Relaxed structures from a DFT study of these cases:
- an As dangling bond (backed by one Al, one Ga and one In) with added Cl near the interface of Al2O3 on As-terminated In0.5Ga0.5As(001)
- an As dangling bond (backed by one Al, one Ga and one In) near the interface of Al2O3 on As-terminated In0.5Ga0.5As(001)

They can include metastable forms and reference structures, such as a clean host or a free molecule. Learned potentials proposed many of the starting structures, and made any amorphous part.

A periodic cell (Al58As56ClGa24H3In24O81), relaxed in r2SCAN:
247
Lattice="11.849 0 0 0 11.7451 0 -0.5169 -0.4714 31.2563" pbc="T T T"
As 0.89 0.689 0.205
As 8 2.037 0.198
As 8.123 7.755 0.236
As 4.172 4.74 0.251
As 10.665 4.866 0.448
H 5.281 5.762 0.441
As 0.692 6.527 0.553
As 3.442 9.326 0.632
As 9.616 9.702 0.621
In 11.811 2.744 1.544
In 5.786 8.736 1.537
Ga 2.639 11.458 1.582
Ga 8.541 0.007 1.722
In 5.757 2.93 1.654
Ga 2.646 5.729 1.933
Ga 9.005 5.96 1.871
In 11.69 8.636 1.902
As 4.114 1.306 2.978
As 10.092 1.389 3.104
As 7.398 4.417 3.1
As 4.201 7.213 3.197
As 7.261 10.183 3.189
As 1.428 4.106 3.288
As 1.405 10.147 3.312
As 10.133 7.307 3.522
In 5.66 -0.069 4.615
Ga 8.701 2.841 4.564
Ga 2.866 2.722 4.655
In 5.731 5.721 4.68
Ga 2.818 8.655 4.68
In 11.596 11.635 4.664
In 11.727 5.647 4.754
Ga 8.651 8.773 4.762
As 1.438 1.303 6.115
As 7.32 1.379 6.063
As 4.181 4.207 6.146
As 10.03 4.243 6.145
As 4.138 10.172 6.136
As 1.457 7.192 6.153
As 7.294 7.238 6.151
As 10.043 10.197 6.195
Ga 8.672 -0.063 7.576
In 5.769 2.787 7.642
In 11.687 2.789 7.569
Ga 2.806 5.707 7.573
Ga 8.684 5.77 7.585
In 5.726 8.716 7.626
In 11.672 8.67 7.599
Ga 2.768 11.599 7.615
As 10.069 1.349 9.039
As 1.42 4.277 9.037
As 4.138 7.187 9.039
As 4.136 1.323 9.093
As 7.342 4.311 9.084
As 10.049 7.221 9.073
As 1.41 10.141 9.087
As 7.34 10.207 9.057
In 11.65 -0.114 10.528
Ga 2.759 2.817 10.518
Ga 8.743 2.838 10.491
In 11.645 5.712 10.505
Ga 2.776 8.623 10.507
Ga 8.7 8.746 10.524
In 5.762 -0.111 10.572
In 5.716 5.766 10.553
As 4.178 10.07 11.942
As 1.341 1.417 11.996
As 7.384 1.425 11.979
As 10.107 4.221 12.018
As 4.123 4.263 12.013
As 1.373 7.176 11.97
As 7.312 7.28 11.975
As 10.075 10.192 12.03
Ga 2.764 -0.154 13.236
Ga 8.71 5.77 13.317
Ga 2.682 5.681 13.442
Ga 8.752 0.011 13.468
In 5.799 2.867 13.483
In -0.183 8.661 13.461
In 5.765 8.712 13.565
In -0.218 2.8 13.663
As 4.182 1.211 14.677
As 9.995 7.157 14.841
As 1.432 10.245 14.761
As 7.374 4.455 14.916
As 4.006 7.165 14.863
As 7.432 10.314 14.9
As 1.419 4.271 15.136
As 10.02 1.367 15.223
Ga 2.882 8.893 16.24
Ga 2.825 2.468 16.265
Ga 8.822 8.801 16.299
In 5.643 -0.152 16.378
In 5.697 5.878 16.364
In -0.093 -0.236 16.541
Ga 8.552 3.004 16.532
In 11.538 5.814 16.478
As 4.636 3.678 17.531
As 0.818 7.984 17.487
As 6.65 8.022 17.525
As 2.14 0.571 17.664
As 6.553 2.029 17.768
As 4.694 9.617 17.83
As 10.696 9.461 17.891
As 9.981 4.557 18.238
Cl 8.49 11.439 18.278
H 1.161 7.676 18.93
Al 3.108 3.906 19.428
O 1.501 4.672 19.68
O 0.012 2.058 19.819
Al -0.114 3.85 19.827
O 6.878 5.854 19.798
Al 1.561 1.084 19.928
Al 6.929 7.813 19.944
Al 8.631 5.678 20.015
Al 7.338 1.774 20.136
O 6.906 9.571 20.212
O 4.516 0.281 20.404
O 2.81 2.413 20.391
O 9.02 2.359 20.407
Al 8.359 10.615 20.423
Al 10.45 1.292 20.541
O 3.853 5.128 20.534
O 8.742 7.445 20.472
Al 5.676 10.796 20.683
O 9.96 11.402 20.748
O 5.966 2.733 20.828
O 7.166 0.165 20.891
Al 5.495 5.704 20.871
Al 4.4 1.849 20.967
Al 2.165 5.82 21.031
O 1.078 -0.046 21.149
O 5.468 7.467 21.088
O 2.669 7.508 21.389
O 0.43 6.404 21.549
O 11.183 3.911 21.553
O 8.71 4.893 21.616
Al 9.756 8.248 21.791
O -0.358 8.895 21.825
Al 4.18 8.291 22.009
O 8.886 9.755 22.008
O 4.767 9.999 22.046
Al 9.355 3.259 22.076
Al 0.629 10.445 22.226
O 10.398 1.416 22.348
Al 1.086 7.899 22.318
O 6.206 5.092 22.403
Al 6.155 3.297 22.536
O 1.961 4.748 22.503
O 4.252 2.654 22.593
Al 0.142 5.064 22.635
Al 9.757 11.271 22.6
O 7.798 2.533 22.7
Al 7.872 5.849 22.919
O 1.914 9.472 22.939
Al 2.683 3.307 23.101
O 9.295 7.052 23.056
O 11.314 11.008 23.507
Al 11.333 2.204 23.578
O 1.227 2.437 23.582
Al 4.829 10.97 23.587
O 5.902 0.772 23.691
O 4.091 7.716 23.714
O 10.089 3.404 23.789
O 8.564 -0.09 23.878
Al 7.544 1.349 23.977
O 1.276 7.389 24.031
O 3.56 0.514 24.162
O 7.034 7.081 24.194
O 6.015 3.185 24.34
O -0.299 5.289 24.347
O 8.188 4.914 24.437
O 6.196 10.037 24.359
Al 4.652 1.921 24.503
Al 2.583 8.634 24.5
Al 8.766 7.513 24.713
O 3.24 3.318 24.808
Al 5.375 7.206 24.802
O 3.793 9.968 24.818
Al 7.867 10.315 24.905
O 9.095 9.146 24.954
Al 9.908 4.703 25.093
Al -0.291 -0.318 25.216
O -0.316 1.504 25.212
Al 6.614 4.611 25.162
Al 0.864 6.233 25.292
Al 1.448 2.341 25.434
O 5.098 5.52 25.359
Al 2.995 -0.344 25.661
O 7.994 1.658 25.715
O 1.242 10.731 25.752
Al 3.619 4.647 25.946
O 9.655 6.534 25.917
O 2.462 5.903 25.969
Al 5.402 9.879 25.983
O 4.992 1.889 26.305
O 5.351 8.118 26.333
O 2.232 8.46 26.27
O 10.23 -0.108 26.395
O 2.449 1.224 26.367
Al 9.715 1.696 26.448
O 0.955 3.623 26.428
O 9.85 3.561 26.476
O 7.145 10.311 26.559
Al 6.645 2.255 26.725
O 6.799 4.033 26.786
O 0.312 6.738 26.897
O 4.393 11.047 26.889
Al 10.542 7.467 27.239
O 11.138 9.161 27.245
Al 1.102 9.535 27.263
O 3.557 3.818 27.534
Al 2.135 7.001 27.478
Al 3.548 1.985 27.589
Al 10.635 10.761 27.899
Al 1.089 3.595 28.139
Al 5.201 7.591 28.051
O 3.822 6.493 28.247
O 8.485 8.341 28.192
Al 7.754 9.937 28.178
O 9.473 1.85 28.261
Al 9.698 3.655 28.286
O 0.487 11.092 28.286
O 6.977 1.935 28.392
Al 6.755 4.793 28.376
O 6.579 6.536 28.435
O 1.773 8.448 28.619
O 1.901 2.08 28.702
O 9.103 11.006 28.721
Al 4.786 11.142 28.652
O 11.334 4.031 28.813
O 8.462 4.856 28.792
O 1.671 5.242 28.791
O 10.352 6.681 28.843
O 4.697 9.112 28.817
O 4.518 1.265 28.924
Al 3.606 4.872 29.037
O 6.597 11.062 28.992
Al 8.089 0.724 29.136
Al 8.452 6.795 29.088
O 2.989 11.01 29.202
Al 1.551 0.391 29.339
O 5.47 4.021 29.278
Al -0.103 5.673 29.435
Al 3.042 9.252 29.577
Al 5.761 2.273 29.674
H 9.541 9.429 30.454

A periodic cell (Al58As56ClGa24H3In24O81), relaxed in HSE06:
247
Lattice="11.849 0 0 0 11.7451 0 -0.5169 -0.4714 31.2563" pbc="T T T"
As 0.885 0.687 0.207
As 8.004 2.041 0.195
As 4.192 4.752 0.25
As 8.124 7.759 0.249
As 10.677 4.871 0.444
H 5.295 5.781 0.434
As 0.688 6.531 0.553
As 3.434 9.315 0.635
As 9.609 9.697 0.628
In 11.818 2.748 1.54
In 5.784 8.745 1.533
In 5.758 2.936 1.648
Ga 2.647 11.464 1.576
Ga 8.54 0.011 1.719
Ga 2.652 5.739 1.923
Ga 9.009 5.96 1.87
In 11.692 8.643 1.895
As 4.124 1.312 2.975
As 10.099 1.393 3.097
As 7.398 4.416 3.095
As 4.209 7.221 3.19
As 7.257 10.189 3.183
As 1.426 4.116 3.279
As 1.405 10.152 3.303
As 10.143 7.311 3.516
In 5.663 -0.064 4.613
Ga 2.866 2.729 4.65
Ga 8.705 2.843 4.562
In 5.735 5.728 4.672
In 11.731 5.654 4.749
Ga 2.819 8.66 4.674
In 11.599 11.639 4.657
Ga 8.653 8.777 4.756
As 1.434 1.309 6.11
As 7.318 1.384 6.061
As 4.187 4.216 6.139
As 10.038 4.249 6.142
As 7.293 7.243 6.147
As 4.142 10.178 6.133
As 1.454 7.199 6.151
As 10.05 10.204 6.188
Ga 8.675 -0.059 7.574
In 5.771 2.795 7.636
In 11.689 2.795 7.567
Ga 2.808 5.714 7.571
Ga 8.688 5.776 7.583
In 5.728 8.721 7.621
In 11.673 8.678 7.596
Ga 2.769 11.607 7.612
As 10.075 1.355 9.039
As 1.417 4.284 9.036
As 4.144 7.195 9.038
As 4.142 1.332 9.09
As 7.338 4.317 9.082
As 10.055 7.229 9.072
As 1.406 10.149 9.086
As 7.337 10.21 9.055
In 11.65 -0.107 10.529
Ga 2.761 2.825 10.519
Ga 8.743 2.844 10.491
In 11.647 5.721 10.504
Ga 2.776 8.632 10.507
Ga 8.701 8.751 10.525
In 5.763 -0.104 10.567
In 5.717 5.773 10.552
As 4.184 10.079 11.942
As 1.338 1.425 11.997
As 7.379 1.428 11.98
As 10.11 4.231 12.018
As 4.13 4.271 12.015
As 1.37 7.183 11.972
As 7.306 7.285 11.978
As 10.08 10.198 12.033
Ga 2.767 -0.145 13.237
Ga 8.707 5.776 13.322
Ga 2.684 5.689 13.446
Ga 8.751 0.015 13.47
In 5.8 2.871 13.484
In -0.183 8.667 13.464
In 5.763 8.719 13.566
In -0.217 2.812 13.66
As 4.183 1.224 14.684
As 9.996 7.166 14.847
As 1.432 10.25 14.762
As 7.37 4.456 14.924
As 4.011 7.175 14.869
As 7.421 10.32 14.903
As 1.412 4.281 15.139
As 10.027 1.375 15.219
Ga 2.879 8.902 16.247
Ga 2.82 2.478 16.27
Ga 8.816 8.812 16.298
In 5.636 -0.145 16.377
In 5.695 5.882 16.365
In -0.088 -0.223 16.529
Ga 8.559 3.006 16.538
In 11.534 5.823 16.482
As 4.65 3.675 17.535
As 0.8 8 17.479
As 6.639 8.03 17.525
As 2.147 0.563 17.66
As 6.552 2.028 17.768
As 4.703 9.623 17.829
As 10.693 9.485 17.874
As 9.991 4.552 18.243
Cl 8.492 11.448 18.294
H 1.14 7.696 18.923
Al 3.117 3.894 19.438
O 1.512 4.66 19.688
O 0.015 2.047 19.826
Al -0.103 3.838 19.837
O 6.884 5.857 19.803
Al 1.563 1.069 19.929
Al 6.931 7.81 19.944
Al 8.635 5.678 20.021
Al 7.345 1.761 20.138
O 6.909 9.567 20.216
O 4.519 0.27 20.413
O 2.819 2.399 20.394
O 9.024 2.353 20.414
Al 8.358 10.615 20.431
O 3.862 5.123 20.535
O 8.746 7.443 20.473
Al 10.454 1.288 20.554
Al 5.678 10.788 20.688
O 5.974 2.717 20.833
O 9.956 11.403 20.762
O 7.164 0.158 20.895
Al 5.502 5.701 20.873
Al 4.409 1.838 20.97
Al 2.175 5.812 21.034
O 1.067 -0.063 21.144
O 5.471 7.461 21.092
O 2.674 7.502 21.389
O 11.196 3.899 21.561
O 8.717 4.887 21.618
O 0.443 6.39 21.551
Al 9.747 8.245 21.797
O 11.485 8.876 21.829
Al 4.182 8.286 22.011
O 8.887 9.754 22.01
Al 9.357 3.253 22.081
O 4.769 9.992 22.05
Al 0.615 10.432 22.222
Al 1.089 7.888 22.315
O 10.398 1.413 22.359
O 6.214 5.08 22.4
Al 6.162 3.284 22.539
O 1.976 4.744 22.505
O 4.26 2.647 22.594
Al 0.159 5.053 22.639
Al 9.752 11.267 22.609
O 7.803 2.525 22.707
Al 7.874 5.833 22.92
O 1.903 9.462 22.933
Al 2.695 3.304 23.1
O 9.271 7.051 23.057
O 11.309 10.999 23.51
Al 11.343 2.212 23.571
O 1.236 2.448 23.575
Al 4.826 10.966 23.591
O 5.902 0.768 23.697
O 4.09 7.716 23.715
O 10.098 3.407 23.788
O 8.554 -0.102 23.887
Al 7.542 1.343 23.983
O 1.281 7.379 24.026
O 3.567 0.509 24.163
O 7.022 7.048 24.217
O 6.022 3.18 24.343
O -0.289 5.284 24.348
O 8.196 4.908 24.441
O 6.184 10.031 24.366
Al 4.655 1.916 24.506
Al 2.577 8.633 24.491
Al 8.752 7.493 24.719
O 3.244 3.315 24.806
Al 5.362 7.195 24.81
O 3.784 9.965 24.816
Al 7.852 10.303 24.908
O 9.066 9.126 24.96
Al 9.915 4.697 25.091
Al -0.281 -0.306 25.213
O -0.291 1.504 25.195
Al 6.612 4.619 25.156
Al 0.87 6.232 25.292
Al 1.456 2.34 25.426
O 5.086 5.51 25.358
Al 2.996 -0.345 25.66
O 7.988 1.654 25.719
O 1.242 10.736 25.756
O 9.666 6.528 25.914
Al 3.61 4.638 25.951
O 2.466 5.905 25.971
Al 5.392 9.869 25.987
O 4.989 1.892 26.305
O 5.335 8.109 26.337
O 2.216 8.462 26.257
O 10.246 -0.09 26.396
O 2.454 1.223 26.36
O 0.971 3.619 26.425
Al 9.696 1.697 26.459
O 9.851 3.553 26.474
O 7.131 10.297 26.561
Al 6.638 2.267 26.719
O 6.796 4.041 26.781
O 0.323 6.735 26.898
O 4.387 11.041 26.887
Al 10.555 7.455 27.235
O 11.132 9.157 27.241
Al 1.094 9.538 27.259
O 3.554 3.814 27.538
Al 2.141 7.019 27.463
Al 3.543 1.983 27.587
Al 10.631 10.759 27.893
Al 1.089 3.585 28.137
Al 5.194 7.585 28.058
O 8.463 8.343 28.217
Al 7.744 9.936 28.18
O 9.458 1.856 28.264
Al 9.69 3.657 28.285
O 3.807 6.495 28.252
O 0.481 11.079 28.29
O 6.969 1.934 28.382
Al 6.749 4.791 28.377
O 6.567 6.532 28.445
O 1.781 8.455 28.606
Al 4.783 11.143 28.646
O 1.897 2.068 28.696
O 9.096 11.01 28.706
O 11.33 4.022 28.802
O 8.456 4.858 28.788
O 1.667 5.213 28.81
O 10.35 6.674 28.835
O 4.698 9.11 28.818
O 4.514 1.262 28.92
Al 3.585 4.871 29.037
O 6.592 11.066 28.989
Al 8.077 0.724 29.128
Al 8.446 6.795 29.093
O 2.992 11.009 29.206
Al 1.549 0.382 29.339
O 5.469 4.014 29.277
Al -0.11 5.658 29.436
Al 3.043 9.252 29.576
Al 5.757 2.27 29.664
H 9.519 9.434 30.459
